At the r2SCAN+D4 level, a (11-1) slab of AsTeSe4 (space group C2/m, monoclinic) shows a surface energy γ of 0.23 J/m2.
According to r2SCAN+rVV10, the (010) surface of NbO2 (space group P21/c) has a surface energy γ of 1.50 J/m2.
At the r²SCAN level, a (10-12) slab of CaAs2O6 (space group P63/mcm, hexagonal) shows a surface energy γ of 0.87 J/m2.
According to r²SCAN, a (131) slab of scandium nitride (Sc6N5) (space group C2/m, monoclinic) has a surface energy γ of 1.37 J/m2.
At the r²SCAN level, a (201) slab of Zn3SiAs2Se2 (space group P-4m2, tetragonal) (remark: may be polar) shows a surface energy γ of 0.67 J/m2.
At the r2SCAN+rVV10 level, the (100) surface of GaSe (space group Pnnm) (remark: perhaps lowered by a distortion) shows a surface energy γ of 0.38 J/m2.
At the GGA-PBEsol level, the (211) surface of LiNbGa2 (space group P4/mmm) shows a surface energy γ of 1.68 J/m2.
According to r²SCAN, a (010) slab of Sc4Ga4Ti7GeNb4Sb4O48 (space group Cm, monoclinic) has a surface energy γ of 1.02 J/m2.